Computed values

| Compound | Symmetry | Case | expt. | Method | Remark | net magnetic moment μ [μB per atom] |
|---|---|---|---|---|---|---|
| titanium chromium sulfide (TiCr$_2$S$_6$) | C2/m, #12 | +1.5% uniaxial strain along [010], other dimensions held | - | r2SCAN+rVV10 | - | 0.5 |
| Fe2Rh8Zn2SnPb3 | I4/mmm | - | - | GGA-PBEsol | - | 0.5 |
| Ru$_2$Pt$_2$PdMn$_2$Ni | C2/m, #12 | - | - | N12 | - | 0.7 |
| Hf2Pt2Co2ZnGa | P-4m2 | at 3 GPa | - | GGA-PBEsol | - | 0.3 |
| potassium cobalt fluoride (KCoF$_3$) | P4/mmm, #123 | -0.75% uniaxial strain along [001] | - | DFT-LDA | - | 0.0 |
| titanium(III) oxide (Ti$_2$O$_3$) | Ia$\bar{3}$, #206 | on the lattice of Mn2O3 | - | DFT-LDA | - | 0.1 |
| Mn2Au5 | C2/m | spins ferromagnetic | - | SCAN+rVV10 | - | 1.2 |
| wolframite-type manganese molybdate | - | -1.5% biaxial strain in the (001) plane | - | r²SCAN | - | 0.8 |
| LiOsAs$_2$O$_6$ | R3, #146 | - | - | AM05 | doubtful: the smearing may have much effect on the result | 0.3 |
| BaCrPO$_6$ | P312, #149 | - | - | vdW-DF-cx | - | 0.1 |
| barium iron manganese phosphide (BaFeMnP$_2$) | I$\bar{4}$m2, #119 | - | - | HSE | - | 0.8 |
| intermetallic Cu$_2$Co$_3$PtAl$_2$ | Pmmm, #47 | on the lattice of Ir2Co3PtAl2 | - | HISS | - | 0.7 |
| cobalt indium boride (Co$_3$In$_2$B$_2$) | Cmmm, #65 | - | - | HISS | - | 0.6 |
| Cu3InO6 | Cmmm | - | - | PBEsol+D3(BJ) | doubtful: the smearing may have much effect on the result | 0.0 |
| chromium cadmium carbide (Cr$_2$CdC) | R3m, #160 | - | - | r2SCAN+rVV10 | - | 0.8 |
| cubic Heusler Mn$_3$Ga | - | at 4 GPa | Mn3Ga (cubic D0_3, Fm-3m): saturation moment per atom 0.133 μB (film, 300 K, on V-buffered MgO, possible atomic disorder) | r²SCAN | - | 1.6 |
| GdNiSb2 | P4/nmm | - | - | MS0 | - | 1.8 |
| intermetallic Pt$_3$Ir$_2$PdNi$_6$ | Pmm2, #25 | - | - | r²SCAN | - | 0.5 |
| dichromium phosphide (Cr$_2$P) | Fm$\bar{3}$m, #225 | - | - | HSE | - | 2.3 |
| manganese zinc tin nitride (Mn$_6$ZnSnN$_2$) | P4/mmm, #123 | on the lattice of Mn6ZnGeN2 | - | GGA-PBEsol | - | 0.6 |
| zinc nickel oxide (ZnNiO$_2$) | Pmmm, #47 | - | - | EV93 | - | 0.0 |
| intermetallic VNi$_7$ | Fm$\bar{3}$m, #225 | +2% biaxial strain in the (001) plane | - | GGA-PBEsol | - | 0.2 |
| VNb$_2$S$_3$Se$_3$ | P3m1, #156 | - | - | r2SCAN+D3(BJ) | - | 0.1 |
| intermetallic Ti$_3$Co$_4$Ag | P3m1, #156 | - | - | GGA-PBEsol | - | 0.6 |
| Ba2RuFeO6 | Fm-3m | +1.5% uniaxial strain along [111] | - | r2SCAN+rVV10 | - | 0.8 |
| HfVSe$_3$Te | Pm, #6 | - | - | HSE03 | - | 0.3 |
| intermetallic Co$_2$PdPtNi$_5$ | P$\bar{1}$, #2 | P-1 order with 100% unlike pairs | - | GGA-PBEsol | doubtful: it relaxed to a cell whose proportions differ from the given one's by over 8% | 0.8 |
| CuFeBr$_2$I$_2$ | P1, #1 | -1% biaxial strain in the (001) plane | - | r2SCAN+rVV10 | - | 0.0 |
| intermetallic Sc$_2$MnCo$_3$ | P$\bar{3}$m1, #164 | - | - | r²SCAN | - | 0.8 |
| intermetallic MoIr$_2$Co | Amm2, #38 | - | - | PBEsol+SOC | - | 0.1 |
| intermetallic Fe$_2$Co$_5$Ni$_5$ | C2/m, #12 | +1% biaxial strain in the (010) plane | - | HSE | - | 1.7 |
| manganese iron silicide (MnFe$_3$Si$_4$) | R3, #146 | -1.6% biaxial strain in the (0001) plane | - | r²SCAN | - | 0.6 |